Computed values

| Crystal | Symmetry | Case | Functional | Density of states within about 0.4 eV of the Fermi level [states/eV per atom] |
|---|---|---|---|---|
| NiSi | Pmmn | Bi substituting for Si, 1 in 16 | r2SCAN | 0.337 |